Simulation summary

PET-MAD-S 1.6 (machine-learned potential) predicts that gallium arsenide (GaAs) has a longitudinal wave velocity of the polycrystalline aggregate of 4.717 km/s, a speed of sound (shear waves, polycrystal) of 2.783 km/s and a Debye temperature from elastic constants of 323.6 K. Measurements on it find a longitudinal speed of sound of 5150 m/s, a transverse speed of sound of 3.35 km/s (single crystal, 300 K, piezoelectrically active shear mode) and a Debye temperature of 344 K (cubic). r2SCAN gives In3GaSb2P2 (Cmm2, no. 35) a longitudinal wave velocity of the polycrystalline aggregate of 4.290 km/s, a speed of sound (shear waves, polycrystal) of 2.387 km/s and a Debye temperature from elastic constants of 258.6 K.